Calculated properties

- hydroxylated rutile SnO2(110), with 4.7 terminal OH and 4.7 bridging OH per nm², reaction O-Sn(NMe2)3* + H2O → O-Sn(NMe2)2(OH)* + HNMe2 (co-reactant's ligand exchange; following O-H* + Sn(NMe2)4 → O-Sn(NMe2)3* + HNMe2; the grafted Sn is bonded to one O and one OH of the surface), 1.29 nm² cell: r2SCAN+rVV10 (remark: not checked against measurements; other bonds change too; sensitive to the slab's thickness) reaction energy (from the separated reactants to the separated products) -0.90 eV
- Ge(110), with one H on each top Ge atom, etch step (*Ge)(*GeH)2GeH + H2O(g) + H2O(g) → (*Ge)(*GeH)2Ge(OH) + H2(g) + H2O(g) (H2O replacing H, with a second H2O as the proton's relay), 1.36 nm² cell: r2SCAN+rVV10 length of the new Ge-O bond in the product 1.81 Å
- LaPt in Cmcm, (100) top surface, current along [001], single crystal with fully diffuse surfaces: r2SCAN + a Boltzmann size-effect model (remark: not checked against measurements; its bulk resistivity comes from a calculation that missed its lab check) square-wire resistivity at 295 K (5 nm wide) 28.4 μΩ cm, square-wire resistivity at 295 K (10 nm wide) 21.0 μΩ cm, square-wire resistivity at 295 K (20 nm wide) 17.4 μΩ cm
- Mo(110) with 3.6 Cl/nm² on the terrace, etch step *MoOCl2 + *Cl → MoOCl3(g) (the Mo is an adatom, and takes Cl from the terrace), in-plane supercell area: 1.12 nm2: r2SCAN+rVV10 (remark: the open-shell product is less sure) zero-point correction to the reaction energy (to the separated products) -0.01 eV
- β-Si3N4, Al(Si)–H(i), charge -1, spin 1/2, about Cs symmetry, nucleus: N with 3 Si at 1.74 Å, 2.51 Å from the atom with the most spin: DD-PBE0 on HSE06 geometries (remark: this charge is never the stable one) isotropic ¹⁴N hyperfine coupling a 4.39 MHz, axial ¹⁴N hyperfine coupling b (A∥ = a + 2b) 2.26 MHz, quadrupole coupling eQVzz/h of ¹⁴N -2.36 MHz, net spin on the atom (in its Voronoi cell) 0.036 electrons
- Co in Fm-3m, cubic, freestanding 1.4 nm (111) film, 7-atomic-layer-thick film: RPBE on rescaled PBEsol geometries density of states at the Fermi level 1.40 states/(eV atom)
- dissociative electron attachment to gas-phase MoO2(OH) forming OH⁻ and MoO2: B2GP-PLYP-D3(BJ)//ωB97X-D3(BJ) (remark: not checked against measurements) thermochemical threshold energy at 0 K 3.17 eV
- t-HfO2 (101) slab in vacuum (P42/nmc, 5 cation layers), NH3 adsorbed on both surfaces at 1 per 45 Å² each, indexed to lattice parameters 3.6, 3.6 and 5.2 Å: r2SCAN+rVV10 (remark: not checked against measurements; it may have no barrier to the lower form; only metastable) mean bond length of NH3 bound to 1 cation (at the surface) 2.30 Å, mean Bader charge of NH3 bound to 1 cation (at the surface) 0.08 e, mean bond length of O bound to 2 cations (at the surface) 2.05 Å, mean Bader charge of O bound to 2 cations (at the surface) -1.31 e, mean bond length of O bound to 3 cations (at the surface) 2.14 Å, mean Bader charge of O bound to 3 cations (at the surface) -1.34 e
- MoOI2 adsorbed on Si-terminated tetragonal MoSi2(112): rev-vdW-DF2 (remark: some starts fell apart, so it may be short-lived) Mo-O bond length within the adsorbate 2.07 Å
- incorporated water (one molecule, as H2O or two hydroxyls) in amorphous In-Ga-Zn-O with [In]:[Ga]:[Zn] = 1:4:1, at a site beside a void where it rests at charge 0 as two hydroxyls, with O bonded to In at 2.10 Å, In at 2.20 Å, and O bonded to Zn at 1.97 Å, In at 2.16 Å, Fermi level at the conduction band minimum, against water vapour: DD-PBE0 (remark: a learned potential made the glass; not checked against measurements, and a related check on crystals missed; without dispersion; one site in one model) formation energy (charge 0) -1.01 eV
- Ti-doped tetragonal Hf0.5Zr0.5O2 (P42/nmc) with 6.25% of the cation sites substituted, coherent with the (001) plane of the polar phase at -1% biaxial strain, in its own most stable orientation, one SQS supercell (Hf15Zr15Ti2O64): r2SCAN+rVV10 density 8.173 g/cm³, effective polar phonon frequency 209 cm-1
- amorphous SiO2 with 4.1 OH per nm², band of the antisymmetric deformation of CH3 bonded to C (2 modes per cell) at the reacting site after the step O-H* + Si(nPr)Cl3 → O-Si(nPr)Cl2* + HCl, 1.5 nm² cell: r2SCAN+rVV10 (remark: not checked against measurements; one small patch, and a learned potential made the glass; the product may have lower forms) infrared intensity (per cell, field normal to the surface) 6.3 km/mol
- B in place of one Ni atom in the top plane of the ferromagnetic Ni(100) surface: BEEF-vdW on rescaled rev-vdW-DF2 geometries (remark: the same calculation in rev-vdW-DF2 missed its lab check on pure metals) substitution energy (B taken from gaseous BH3 minus 3/2 H2, Ni returned to ferromagnetic solid Ni) -1.04 eV, segregation energy (from the like site 5.2 Å deep, negative if this site is favored) -0.93 eV
- an extra Na atom in amorphous SrTiO3, Fermi level at mid-gap: DD-PBE0 on r2SCAN geometries (remark: not checked against measurements; a learned potential made the glass) most stable charge state 1 e
- the gas-phase dissociation SnMe(NMe2)2 → SnMe(NMe2) + NMe2: ωB97M-V//ωB97X-D3(BJ) (remark: not checked against measurements) bond dissociation energy at 0 K 1.01 eV
- 4-atom platinum nucleus on the clean MgO(100) surface, lowest in energy among the flat-lying isomers: r2SCAN+rVV10 (remark: the flat form isn't level) shortest Pt-Pt distance within the cluster 2.41 Å, shortest distance to a surface O atom 2.06 Å, net Bader charge on the cluster -0.91 e, net Hirshfeld spin moment on the cluster 0.1 μB, adhesion energy against the free cluster frozen in this shape (positive if bound) 4.72 eV
- AlN(10-10) with adsorbed OH (one per top Al) and H (one per top N), reaction O-H* + MoO2Cl2 → O-MoO2Cl* + HCl (first ligand exchange), 0.93 nm² simulation cell: transition-state theory on HSE06-D3(BJ)//r2SCAN+rVV10 (remark: r2SCAN+rVV10 missed its lab check on barriers; the products lie above the transition state) log10 of the rate constant of crossing the barrier in s⁻¹ (from the adsorbed state, 100 °C) 1.4, log10 of the rate constant of crossing the barrier in s⁻¹ (from the adsorbed state, 200 °C) 3.9, log10 of the rate constant of crossing the barrier in s⁻¹ (from the adsorbed state, 300 °C) 5.5, log10 of the rate constant of crossing the barrier in s⁻¹ (from the adsorbed state, 400 °C) 6.6
- NiAl(110) with 6.5 Cl per nm² on its terrace, etch step *NiCl + *Cl → NiCl2(g) (the Ni is an adatom, and takes Cl from the terrace), 0.92 nm² cell: rev-vdW-DF2//r2SCAN+rVV10 (remark: not checked against measurements; a structure isn't fully relaxed) reverse barrier (from the adsorbed products) 0.11 eV
- H2O adsorbed on the Co/Si-terminated CoSi2(110) surface: rev-vdW-DF2 shortest bond from adsorbate O to surface Co 2.17 Å, O-H bond length within the adsorbate 0.98 Å
- MoC in P-6m2, hexagonal, point defect V(Mo)^{0}: RPBE on r2SCAN geometries (remark: not checked against measurements) formation energy (against bulk Mo) 5.59 eV
- clean TiN(100) surface, methanethiol adsorbed, 10 Pa gas pressure, 1.16 nm² cell: transition-state theory on r2SCAN+rVV10 (remark: not checked against measurements) log10 of the equilibrium fractional coverage by the intact molecule, ignoring reactions (250 °C) -4.9
- C vacancy in a stack of monoclinic HfO2(001) between Ti3AlC(001) electrodes, within the electrode, d = 2.0 Å from interface 1, site with 6 Ti bonds, 7.5×10¹³ cm^-2: LAK (remark: one site in one model; not checked against measurements) formation energy at the electrode's Fermi level (against graphite) 1.70 eV
- CHNH2* → NH2* + CH* on Al-terminated Al3Ta(110): harmonic transition-state theory on r2SCAN+rVV10//rev-vdW-DF2 (remark: the same calculation in rev-vdW-DF2 missed its lab check on barriers) log10 of the forward rate constant in s⁻¹ (200 °C) 6.7, log10 of the forward rate constant in s⁻¹ (300 °C) 8.0, log10 of the forward rate constant in s⁻¹ (400 °C) 8.9, log10 of the backward rate constant in s⁻¹ (300 °C, per site at unit coverages) -2.7
- LuGe2 in Cmcm, orthorhombic, r2SCAN-optimized geometry with lattice parameters c < a < b: r2SCAN + Boltzmann transport with a constant mean free path (remark: this method missed its lab check; so anisotropic that a polycrystal's value can lie far from the mean) apparent carrier density from the size of the mean Hall coefficient at 295 K 2.13 ×10²² cm⁻³, Hall mobility at 295 K per nm of mean free path 2.27 cm²/(V s)